PET-MAD-S 1.6 (machine-learned potential) run on Cu4In4Se7S (#44) finished: volume = 24.1 Å³ per atom
hybrid DFT (HSE06) run on Ca3ZnO (#221), (110) biaxial strain, ε = -1% finished: volume = 22.4 Å³ per atom
DFT (r2SCAN) run on Sr2SiGeH12 (#166), (0001) biaxial strain, ε = +2.4% finished: volume = 10.5 Å³ per atom
r²SCAN+D3(BJ) run on Y6SiC2I6 (C2/m) finished: volume = 28.7 Å³ per atom